Computed values

With PET-OMAD-S+D3(BJ) (machine-learned potential), we obtain for Ga8Se7S (space group P3m1, #156) (P = 1.5 GPa) a volume of 21.7 Å³ per atom.